DFT results

## GaAlAs2 (P3m1), +4.5% biaxial strain in the (0001) plane, other dimensions held
GGA-PBEsol results
energy difference ΔE with respect to the unstrained lattice: 46.28 meV atom⁻¹
avg. in-plane stress (+ = tension): 6.487 GPa

## ordered Hf0.75Zr0.25S2 (C2/m, no. 12), -0.8% uniaxial strain along [001]
PBE+D3(BJ) results
energy difference ΔE with respect to the unstrained lattice: 0.654 meV atom⁻¹
σ (uniaxial, tension positive): -1.095 GPa

## stannite Cu2CdSnSe4 (I-42m, no. 121), +3% biaxial strain in the (001) plane
CHGNet 0.3.0 (machine-learned potential) results
energy difference ΔE with respect to the unstrained lattice: 1.881 meV atom⁻¹
avg. in-plane stress (+ = tension): 0.460 GPa

## cubic LaAlO3 (Pm-3m), -2.25% biaxial strain in the (001) plane, other dimensions held
GGA-PBEsol results
energy difference ΔE with respect to the unstrained lattice: 18.73 meV atom⁻¹
avg. in-plane stress (+ = tension): -12.72 GPa

## Ti3GeO8 (P3m1, no. 156), -1% biaxial strain in the (11-20) plane
rigid-ion Morse (force field) results
energy difference ΔE with respect to the unstrained lattice: 1.751 meV atom⁻¹
avg. in-plane stress (+ = tension): -1.220 GPa

## ordered Ga0.5Al0.5Sb (P3m1, no. 156), -1% biaxial strain in the (10-10) plane
GGA-PBEsol results
energy difference ΔE with respect to the unstrained lattice: 1.959 meV atom⁻¹
avg. in-plane stress (+ = tension): -1.099 GPa

## Y2Cl3 (C2/m, no. 12), +3.6% biaxial strain in the (001) plane, other dimensions held
PET-OMat-S+D3(BJ) (machine-learned potential) results
energy difference ΔE with respect to the unstrained lattice: 12.79 meV atom⁻¹
avg. in-plane stress (+ = tension): 2.012 GPa

## In3GaSbAs3 (Pm), -0.75% biaxial strain in the (001) plane
PET-OMat-S (machine-learned potential) results
energy difference ΔE with respect to the unstrained lattice: 0.971 meV atom⁻¹
avg. in-plane stress (+ = tension): -0.699 GPa

## Ge4SSe2Te (Pm), -2.25% uniaxial strain along [010], other dimensions held
rev-vdW-DF2 results
energy difference ΔE with respect to the unstrained lattice: 3.594 meV atom⁻¹
σ (uniaxial, tension positive): -2.059 GPa

## ordered HgTe0.25Se0.75 (P-43m, no. 215), +1% biaxial strain in the (001) plane
Stillinger-Weber (force field) results
energy difference ΔE with respect to the unstrained lattice: 1.044 meV atom⁻¹
avg. in-plane stress (+ = tension): 0.562 GPa

## ordered Sn0.5Ge0.5 (P6_3mc, no. 186), +2.4% biaxial strain in the (11-20) plane
SCAN results
energy difference ΔE with respect to the unstrained lattice: 12.08 meV atom⁻¹
avg. in-plane stress (+ = tension): 2.702 GPa

## ordered Hf0.5Zr0.5O2 (C2/m, no. 12), -0.5% biaxial strain in the (010) plane
MACE-MPA-0 (machine-learned potential) results
energy difference ΔE with respect to the unstrained lattice: 0.640 meV atom⁻¹
avg. in-plane stress (+ = tension): -1.845 GPa

## Ag2PdO2 (Immm), +1.2% biaxial strain in the (001) plane
MACE-MPA-0 (machine-learned potential) results
energy difference ΔE with respect to the unstrained lattice: 1.883 meV atom⁻¹
avg. in-plane stress (+ = tension): 1.690 GPa

## ordered Sn0.5Si0.5O2 (Cc, no. 9), -1.2% uniaxial strain along [010]
GGA-PBEsol results
energy difference ΔE with respect to the unstrained lattice: 0.514 meV atom⁻¹
σ (uniaxial, tension positive): -0.408 GPa

## Hf2PtNiGe2 (P-4m2, no. 115), +2% biaxial strain in the (001) plane, other dimensions held
GGA-PBE results
energy difference ΔE with respect to the unstrained lattice: 13.58 meV atom⁻¹
avg. in-plane stress (+ = tension): 5.814 GPa

## TiSn2S3Se3, sheet, -1% uniaxial strain along a shortest lattice vector
GGA-PBEsol results
energy difference ΔE with respect to the unstrained lattice: 0.736 meV atom⁻¹
uniaxial stress (tension positive): -0.560 N/m

## defect chalcopyrite ZnGa2Se4, +2.25% shear strain between [110] and [001]
PET-OMat-S (machine-learned potential) results
energy difference ΔE with respect to the unstrained lattice: 1.273 meV atom⁻¹
shear stress τ: 0.734 GPa

## ordered RuGe0.75Si0.25 (R3, no. 146), +2% biaxial strain in the (11-20) plane
PET-MAD-S 1.6 (machine-learned potential) results
energy difference ΔE with respect to the unstrained lattice: 9.845 meV atom⁻¹
avg. in-plane stress (+ = tension): 5.499 GPa

## Zn2SnGeO6 (R3), +1.6% biaxial strain in the (10-10) plane
GGA-PBEsol results
energy difference ΔE with respect to the unstrained lattice: 5.037 meV atom⁻¹
avg. in-plane stress (+ = tension): 5.006 GPa

## Al6N3PAs2 (Cm, no. 8), -4.5% uniaxial strain along [001]
GGA-PBEsol results
energy difference ΔE with respect to the unstrained lattice: 11.94 meV atom⁻¹
σ (uniaxial, tension positive): -5.415 GPa

## Ta2NbSi6 (C222, no. 21), +2.25% shear strain between [100] and [001]
PET-OMAD-S (machine-learned potential) results
energy difference ΔE with respect to the unstrained lattice: 2.647 meV atom⁻¹
shear stress τ: 2.667 GPa

## Sr2IrVO6 (I4/m, no. 87), +2% biaxial strain in the (110) plane
PET-OMAD-S+D3(BJ) (machine-learned potential) results
energy difference ΔE with respect to the unstrained lattice: 10.11 meV atom⁻¹
avg. in-plane stress (+ = tension): 7.024 GPa

## Bi7As3 (Cm, no. 8), -1% biaxial strain in the (010) plane
LDA results
energy difference ΔE with respect to the unstrained lattice: 1.580 meV atom⁻¹
avg. in-plane stress (+ = tension): -0.817 GPa

## beta-tridymite SiO2 (P6_3/mmc, no. 194), -3% biaxial strain in the (11-20) plane, other dimensions held
PET-OMAD-S (machine-learned potential) results
energy difference ΔE with respect to the unstrained lattice: 33.33 meV atom⁻¹
avg. in-plane stress (+ = tension): -10.96 GPa

## RuNiGe2 (P2_1, no. 4), +1.5% biaxial strain in the (010) plane
r²SCAN results
remark: doubtful: it includes the strain energy of another functional's geometry
energy difference ΔE with respect to the unstrained lattice: 10.27 meV atom⁻¹

## Zr2Ti2NbN5 (Immm, no. 71), +1.5% biaxial strain in the (100) plane
GGA-PBEsol results
remark: doubtful
energy difference ΔE with respect to the unstrained lattice: 7.513 meV atom⁻¹

## RuFe3C4 (R3, no. 146), +1.12% shear strain between [11-20] and [1-100]
PET-MAD-S 1.6 (machine-learned potential) results
energy difference ΔE with respect to the unstrained lattice: 0.364 meV atom⁻¹
shear stress τ: 1.249 GPa

## NbCoCu (Imma), +2.4% uniaxial strain along [001], other dimensions held
SevenNet-0 (machine-learned potential) results
energy difference ΔE with respect to the unstrained lattice: 5.555 meV atom⁻¹
σ (uniaxial, tension positive): 5.420 GPa

## InGaAlN3 (P3m1, no. 156), +2.4% uniaxial strain along [0001], other dimensions held
MACE-MPA-0 (machine-learned potential) results
energy difference ΔE with respect to the unstrained lattice: 7.448 meV atom⁻¹
σ (uniaxial, tension positive): 7.528 GPa

## HfVO4 (Cmmm, no. 65), +2.25% uniaxial strain along [001]
PET-OMat-S (machine-learned potential) results
energy difference ΔE with respect to the unstrained lattice: 5.239 meV atom⁻¹
σ (uniaxial, tension positive): 6.567 GPa

## HfMoS4, sheet, +1.5% biaxial strain in its plane
GGA-PBEsol results
energy difference ΔE with respect to the unstrained lattice: 5.659 meV atom⁻¹
mean in-plane 2D stress (positive = tensile): 1.974 N/m

## Ni4Ag3In3 (P2/m, no. 10), +1.5% biaxial strain in the (100) plane
MACE-MPA-0 (machine-learned potential) results
energy difference ΔE with respect to the unstrained lattice: 3.980 meV atom⁻¹
avg. in-plane stress (+ = tension): 2.386 GPa